At the GGA-PBEsol level, Ca2Cu6P5 (space group I4/mmm) shows a density of states within about 0.4 eV of the Fermi level of 0.203 states/eV per atom.
At the GGA-PBEsol level, InGa2Al3P2N4 (space group Cm) shows a mean distance from P to its 4 nearest neighbours of 2.289 Å and a mean distance from N to its 4 nearest neighbours of 2.030 Å.
At the r²SCAN+rVV10 level, Sb substituting for Ge in a sheet of GeSe (1 in 16) (remark: doubtful) shows a net spin moment of the cell of 1 μB.
According to GGA-PBE, HfTi2N3 (space group I4/mmm) has a lattice constant a of 3.090 Å and a lattice constant c of 13.12 Å.
At the GGA-PBEsol level, a (0 0 1)-oriented In2O3 surface (space group C2/c) (5.3 Å slab) shows a surface energy of 0.70 J/m².
At the PET-OMAD-S (machine-learned potential) level, Ga2AlAs3 (space group Imm2) shows a volume of 22.8 Å³ per atom.
At the HSE06 level, HfZrSi2O8 (space group Pm) shows a calculated widest gap near the Fermi level of 5.912 eV and a calculated gap between filled and empty levels of 5.912 eV.
According to PBE0@PBE, a (0001)-oriented beta-Ge3N4 surface (space group P63/m) (6.2 Å slab) has a calculated smallest direct gap of 2.845 eV.
At the HSE06@PBE level, a (1 0 0)-oriented Ga2InPAs2 surface (space group I-4m2) (8.1 Å slab) shows an ionization energy of 5.26 eV.
At the PBE+D3(BJ) level, a free-standing 2D crystal of Ga3TeSe2 (space group Cm) (thickness of 2 layers) shows a mean distance to the nearest neighbour of 2.496 Å, a height between the outermost atoms of 13.34 Å and a mean spacing of the layers of 8.125 Å.
At the LDA level, neutral B in an interstitial position in Ti3CN2 (space group P-3m1) (simulation box of 24 atoms) shows a density of states within about 0.4 eV of the Fermi level of 0.334 states/eV per atom.
According to GGA-PBE, HfSi2N4 (space group Cc) has a mean electronic relative permittivity of 6.339.